reaction Rh(cod)(Cp)* → Rh(Cp)* + cod* on Rh(211) precovered with 7.3 CO per nm², 1.78 nm² cell, cod: 1,5-cyclooctadiene / harmonic transition-state theory on r2SCAN+rVV10//rev-vdW-DF2 (remark: the same calculation in rev-vdW-DF2 missed its lab check on clean surfaces' barriers; the barrier may be far too high, as the path may not begin at the reactant's lowest pose; DFT didn't follow the whole path; the slab's lower magnetic state isn't used; may be too fast, as any rise to the separated fragments isn't counted) / log10 of the reaction probability per collision from the gas (300 °C, if the layer doesn't block it): 0.0
dissociation of adsorbed HCOOH to adsorbed HCOO and H on Ir(211) with 1.6 preadsorbed acetylacetonate ligands per nm², 1.82 nm² cell, acac: acetylacetonate / harmonic transition-state theory on optB88-vdW//rev-vdW-DF2 (remark: the same calculation in rev-vdW-DF2 missed its lab check on clean surfaces' barriers; the layer has a lower arrangement that the search missed; counts from the reactant's rearranged layer; the top may be too high, as its layer is in a higher form than the reactant's; the search may have missed a lower arrangement of the layer; any barrier to entering the layer is left out) / log10 of the reaction probability per collision from the gas (300 °C, if the layer doesn't block it): 0.0